Computed values

| Compound | Space group | Case | Method | Remark | Surface formation energy [J m-2] |
|---|---|---|---|---|---|
| Li2O | Fm-3m | (311) surface, 12.6 Å film | r²SCAN | doubtful: it includes the strain energy of another functional's geometry | 1.65 |
| titanium oxide TiO | P-6m2 | (11-20) face, 7.0 Å thick layer | LDA | doubtful: it includes the strain energy of another functional's geometry | 2.83 |
| NbRu3Al2 | P-3m1 | (10-10) surface, 3.8 Å film | PET-MAD-S 1.6 (machine-learned potential) | - | 2.97 |
| NiSi | Pmmn | (010) surface, 16.3 Å film | PBE | doubtful: it includes the strain energy of another functional's geometry | 1.59 |